First-principles data

crystal & space group & theory & result \\
\hline
orthorhombic HoCuAl$_{2}$ & Cmcm, no. 63 & r²SCAN & r2SCAN electron-phonon resistivity at room temperature in the lowest-resistivity direction 24.51 uOhm cm; ρ$_{max}$/ρ$_{min}$ over crystal directions in r2SCAN 1.82; ρ$_{ph}$(77 K) from Ziman's formula with r2SCAN 5.00 uOhm cm; phonon-limited (1/ρ)(dρ/dT) at room temperature from r2SCAN 0.366 % per K; r2SCAN Drude scattering time τ at room temperature 15.2 fs; plasma energy ħω_p (r2SCAN) 3.20 eV \\
monoclinic LiZnI$_{5}$ & Cm, no. 8 & r²SCAN & magnetic moment per atom 0.00 μ_B/atom \\